Simulation summary

formula, space group, system, method, remark, result, measured
In2AlSb3, P3m1, "Cd substituting for In (site 4 of 4), 1 in 12", GGA-PBEsol, -, substitution energy 0.36 eV, -
trigonal Ti3Mo3C2P4, No. 164, -, r²SCAN+D3(BJ)-ATM, -, density of states within about 0.4 eV of the Fermi level 0.395 states/eV per atom, -
rhombohedral MnBi2S4, No. 166, "isolated sheet, 1 layer", rev-vdW-DF2, -, ionization potential 5.75 eV, -
θ-TaN, P-6m2, "(11-20) surface, 10.3 Å film", GGA-PBE, -, surface energy 3.09 J/m2, -
Ti2AlN3, P-1, "neutral Al vacancy, 36-atom cell", revTPSS, -, density of states within about 0.4 eV of the Fermi level 0.235 states/eV per atom, -
rock-salt ZnO(110), -, 7.6 Å film, GGA-PBE, -, computed band gap 0.00 eV, bulk ZnO (phase not stated): band gap = 3.37 eV (bulk literature value)
orthorhombic CrGe2S3, No. 71, -, r²SCAN, -, magnetic moment 0.67 μB/atom, -
rhombohedral CaMgGe2Si2, No. 160, -, GGA-PBEsol, -, lattice constant a 3.840 Å; lattice constant c 29.55 Å; density 3.509 g/cm³; mean distance to the nearest neighbour 2.601 Å; shortest distance between two atoms 2.428 Å, -
trigonal TiPdGe, No. 157, "neutral Ge vacancy (VGe) (next to 3 Pd and 6 Ti), 27-atom cell", GGA-PBEsol, -, density of states within about 0.4 eV of the Fermi level 0.697 states/eV per atom, -
AlBN2, R3m, "(11-20) surface, 7.2 Å film", GGA-PBE, -, surface energy 1.23 J/m2, -
monoclinic ordered Ge0.5Si1.5C3, No. 8, -, PET-OMAD-S (machine-learned potential), -, shear modulus (Hill average) 126.4 GPa; Young's modulus (Hill average) 307.3 GPa; Poisson's ratio (Hill average) 0.215, -
rhombohedral Hf2CN(10-10), No. 166, 4.6 Å film, DFT-LDA, -, surface energy 3.94 J/m2, -
monoclinic Os2P2NCl(010), No. 7, 5.6 Å film, SevenNet-l3i5+D3(BJ) (machine-learned potential), -, surface energy 0.38 J/m2, -
rhombohedral Hf2ZrCN(11-20), No. 160, 4.9 Å film, r²SCAN, -, work function 3.44 eV, -
orthorhombic Al3Sb2P, No. 36, -, HSE, -, computed smallest direct gap 2.109 eV, -
orthorhombic ordered Y2Se0.5S0.5Te2, No. 44, "Bi atom occupying a Te lattice site (BiTe) (site 1 of 2), 1 in 12", GGA-PBE, "doubtful: the moment doesn't fit the electron count, so bands are partly filled on this k-mesh", net spin moment of the cell 0.779 μB; largest spin moment on one atom 0.317 μB, -